Calculated properties

We ran DFT-r2SCAN on orthorhombic BaAl2Se4 (#66) and found that its isotropic shear modulus μ (Hill approximation) is 18.11 GPa, its Young's modulus (Voigt–Reuss–Hill average) is 45.45 GPa, its ν (Hill average) is 0.255, its longitudinal wave speed cL in a polycrystal is 3.656 km/s, its transverse elastic wave velocity in the polycrystal is 2.098 km/s and its ΘD (elastic) is 225.2 K.

When tetragonal Zr5TaZn4 (#123) is calculated with MACE-MPA-0 (machine-learned potential), the isotropic shear modulus μ (Hill approximation) is 39.43 GPa, the Young's modulus (Voigt–Reuss–Hill average) is 105.2 GPa, the C11 is 134.7 GPa, the C12 is 103.6 GPa, the C13 is 89.60 GPa and the C33 is 121.0 GPa.

When tetragonal MgHfBi (#139) is calculated with MACE-MPA-0 (machine-learned potential), the isotropic shear modulus μ (Hill approximation) is 19.98 GPa, the Young's modulus (Voigt–Reuss–Hill average) is 53.84 GPa, the C11 is 85.24 GPa, the C12 is 50.37 GPa, the C13 is 40.36 GPa and the C33 is 96.89 GPa.

We ran PET-OMat-S (machine-learned potential) on monoclinic Pd8Zn2Sb (#12) and found that its isotropic shear modulus μ (Hill approximation) is 38.54 GPa, its Young's modulus (Voigt–Reuss–Hill average) is 106.0 GPa, its ν (Hill average) is 0.375, its longitudinal wave speed cL in a polycrystal is 4.246 km/s, its transverse elastic wave velocity in the polycrystal is 1.898 km/s and its ΘD (elastic) is 255.3 K.

When orthorhombic CsK2CdF5 (#71) is calculated with DFT-PBEsol, the isotropic shear modulus μ (Hill approximation) is 15.84 GPa, the Young's modulus (Voigt–Reuss–Hill average) is 41.66 GPa, the ν (Hill average) is 0.315, the longitudinal wave speed cL in a polycrystal is 3.837 km/s, the transverse elastic wave velocity in the polycrystal is 1.993 km/s and the ΘD (elastic) is 247.3 K.

When orthorhombic Ca4ZnCu5Al2 (#38) is calculated with PET-MAD-S 1.6 (machine-learned potential), the isotropic shear modulus μ (Hill approximation) is 28.38 GPa, the Young's modulus (Voigt–Reuss–Hill average) is 73.23 GPa, the highest phonon frequency at q = 0 for the cell used in the calculation is 259.1 1/cm, the ΔE_mix vs. P63/mmc Ca2Zn3Al and P63/mmc Ca2Cu3Al is -1.017 meV/atom, the ν (Hill average) is 0.290 and the longitudinal wave speed cL in a polycrystal is 4.616 km/s.

We ran DFT-PBEsol on monoclinic In7P4As3 (#8) and found that its isotropic shear modulus μ (Hill approximation) is 29.68 GPa, its Young's modulus (Voigt–Reuss–Hill average) is 76.77 GPa, its ν (Hill average) is 0.293 and its empirically predicted hardness HV is 4.482 GPa.

We ran PET-OMat-S (machine-learned potential) on orthorhombic Ag2RhAu (#65) and found that its isotropic shear modulus μ (Hill approximation) is 34.18 GPa, its Young's modulus (Voigt–Reuss–Hill average) is 93.88 GPa, its ν (Hill average) is 0.373, its longitudinal wave speed cL in a polycrystal is 3.648 km/s, its transverse elastic wave velocity in the polycrystal is 1.640 km/s and its ΘD (elastic) is 214.9 K.